A (001)-oriented slab of As2 Ge1 Ni5 (thickness ≈ 11 Å, indices referred to the ordered cell) was studied in LDA, where its E<sub>vac</sub> − E<sub>F</sub> equals 4.99 eV.

Within r²SCAN+SOC, Cu1 Hf1 Pd2 (Pmmn) (remark: doubtful: it includes the strain energy of another functional's geometry) is found to have a ΔH<sub>f</sub> of -0.63 eV/atom.